Na2NiBeGa4As3 (R3m), spin-orbit: if heavy by phonons alone in r²SCAN, at 300 K → resistivity due to phonon scattering at 300 K, calculated with the r2SCAN functional and any correction for spin-orbit interaction 28.24 μΩ·cm, electron mean free path λ at 300 K (r2SCAN, with any SOC correction) 20.1 nm